Simulation summary

Ag(111) slab, initially bare, with I surface coverage of 10.4 atoms per square nanometre, A = 0.86 nm² per surface cell; rev-vdW-DF2//r2SCAN+rVV10 (remark: a rebuilt layer, which a real surface needn't reach; r2SCAN+rVV10 missed its lab check on level shifts); work function Φ 5.49 eV; work function change relative to the unmodified surface 0.75 eV
InGaZnO4 (amorphous, low density, 5.53 g/cm³), In atom (bonded to 5 O; 2.59 Å from the defect) at interstitial H (charge -1; as a hydroxyl; nearest metals In at 2.6 Å, Ga at 2.6 Å, Ga at 3.1 Å, In at 3.3 Å and Ga at 3.4 Å); LAK on r2SCAN geometries (remark: such values missed their lab check, which had only other elements; a learned potential made the glass; metals trap two of the electrons, and in HSE06 such forms are almost never as stable as charge +1); quadrupole coupling constant C_Q of ¹¹⁵In -272 MHz
zinc-blende gallium arsenide [#216], Mg_Ga, -1 charge state, 1 × 10²⁰ defects per cm³, excluding phonon scattering by free carriers; HSE06 (partly with r2SCAN force constants) + T-matrix and Boltzmann transport (remark: the same calculation in r2SCAN missed its lab check on dopants that give free carriers); average defect scattering rate of 0.5 THz phonons from mass contrast alone 0.0043 ns⁻¹; average defect scattering rate of 1 THz phonons from mass contrast alone 0.077 ns⁻¹; average defect scattering rate of 1.5 THz phonons from mass contrast alone 0.49 ns⁻¹; average defect scattering rate of 2 THz phonons from mass contrast alone 2.9 ns⁻¹; average defect scattering rate of 3 THz phonons from mass contrast alone 24 ns⁻¹; average defect scattering rate of 4 THz phonons from mass contrast alone 5.6 ns⁻¹
the reactant complex of the gas-phase reaction Ru(C6H6) + C6H5OH → RuH(OC6H5)(C6H6), triplet; second reactant: a molecular model of a phenolic hydroxyl; surface modeled: an oxidised carbon mask, or a resist; ωB97M-V//ωB97X-D3(BJ) (ωB97X-V for some structures) (remark: not checked against measurements); enthalpy relative to the separated reactants at 298 K -104.3 kJ mol⁻¹
NH3* on NiSi(010) (Ni/Si termination, cell with b < a < c); detailed balance with unit sticking on r2SCAN+rVV10//rev-vdW-DF2 (remark: the same calculation in rev-vdW-DF2 missed its lab check on binding energies); log10 k_des (s⁻¹) at 200 °C 3.0; log10 k_des (s⁻¹) at 300 °C 5.2; log10 k_des (s⁻¹) at 400 °C 6.8
baddeleyite (zirconium dioxide), (Va_Zr–Ti_Zr) defect complex, lowest-energy state along the hop path; HSE06 hybrid DFT (remark: a rival form or path lies close; not checked against measurements); charge-state -4 relaxation volume, Fermi level pinned to the valence band edge 5.5 Å3; relaxation volume in charge state -4 with the Fermi level at the conduction band minimum 7.8 Å3
La3Ta2N6 [I4/mmm], r2SCAN structure; HSE06 hybrid DFT; Fermi velocity averaged over the Fermi surface 7.96 ×10⁵ m/s
diamond cubic silicon [#227], (S_Si–S_Si) defect complex, charge 0, atom: Si with 1 S at 2.30 Å and 3 Si at 2.33 to 2.35 Å, 2.3 Å from the defect; r2SCAN ΔSCF (remark: such values missed their lab check; one k-point can split like atoms by about 0.3 eV; the frozen core may make Si's shifts 10 to 20% too large); initial-state contribution to the Si 2p core-level shift relative to the perfect crystal 0.70 eV
gas-phase ligand exchange Ru(dmpd)2 + AlH3 → RuH(dmpd) + AlH2(dmpd), dmpd: 2,4-dimethylpentadienyl; PBE0-D3(BJ)//ωB97X-D3(BJ) (remark: not checked against measurements); enthalpy of reaction at 298 K 167.3 kJ mol⁻¹
Si(nPr)(OMe)3 adsorbed on amorphous Si2N2O with 1.7 NH2, 3.4 OH and 3.4 NH per nm², 0.85 intact molecules per nm²; r2SCAN+rVV10 (remark: one small patch, and a learned potential made the glass; the surface is metastable, as it has a lower form); closest H···O hydrogen-bonding contact, surface O-H as donor 1.75 angstrom; largest change in silicon-oxygen bond length on adsorption 0.019 angstrom; largest change in carbon-oxygen bond length on adsorption 0.019 angstrom
cadmium telluride [#216], under uniaxial tension along [100], all other stress components relaxed; r2SCAN meta-GGA; deformation energy ΔE at 1% strain in tension 0.3 meV atom⁻¹; deformation energy ΔE at 2.5% strain in tension 1.7 meV atom⁻¹; deformation energy ΔE at 5% strain in tension 6.9 meV atom⁻¹; deformation energy ΔE at 7.5% strain in tension 16.1 meV atom⁻¹; deformation energy ΔE at 10% strain in tension 29.3 meV atom⁻¹; deformation energy ΔE at 12.5% strain in tension 46.7 meV atom⁻¹
palladium zinc phosphide Pd5ZnP [#123], no grain boundaries, completely diffuse surface scattering, orientation average; r2SCAN + a Boltzmann size-effect model (remark: not checked against measurements; its bulk resistivity comes from a calculation that missed its lab check); square-wire resistivity at 295 K and 5 nm linewidth 44.4 uOhm cm; square-wire resistivity at 295 K and 10 nm linewidth 28.1 uOhm cm; square-wire resistivity at 295 K and 20 nm linewidth 19.8 uOhm cm; square-wire resistivity at 295 K and 50 nm linewidth 15.0 uOhm cm